1. ZrSiC2 [P63mc]: DFT (PBE) calculated band gap 0.68 eV
2. In3GaTe2Se2 [P3m1], +1% biaxial strain in the (0001) plane: hybrid DFT (HSE06) calculated band gap 0.68 eV